crystal; system; functional; remark; result
silicon (100)-(2×1) with a single bromine on each dimer atom; etch step (*Si)2(*SiBr)SiBr + Br2(g) → (*Si)2SiBr2 + *SiBr2 (Br2 breaking the Si-Si dimer bond), surface unit cell of 1.18 nm²; r²SCAN+rVV10; a ligand bridges two atoms, which the equation doesn't show; change in zero-point energy from the separated reactants to the product 0.02 eV
amorphous HfO2 surface with an OH density of 6.7 nm⁻²; "reaction O-H* + O-Hf(NEtMe)3* → (O)2Hf(NEtMe)2* + HNEtMe (later ligand exchange; following O-H* + Hf(NEtMe)4 → O-Hf(NEtMe)3* + HNEtMe; the grafted Hf is bonded to two O and one OH of the surface), surface cell area 1.19 nm²"; r²SCAN+rVV10; "one patch of a glass that a learned potential made; other bonds change too"; ZPE contribution to the reaction energy, taken to the separated products 0.02 eV
bare MgO(100); ligand transfer O* + SO2Cl2 → O-SO2Cl* + Cl*, which hands Cl to a top Mg atom (originally bonded to 5 O), 1.41 nm² cell; r²SCAN+rVV10; the ligand ends on another atom; change in zero-point energy from the separated reactants to the product 0.04 eV
uncovered Co(0001) surface; "reaction MoCl3* → MoCl2* + Cl* (further dissociation; following MoCl5 → MoCl4* + Cl* and then MoCl4* → MoCl3* + Cl*; the grafted Mo is bonded to five Co of the surface), surface cell area 0.84 nm²"; r²SCAN+rVV10; "the initial surface has a lower form; the reference surface isn't in its lowest form"; change in the calculated reaction energy on including ZPE -0.01 eV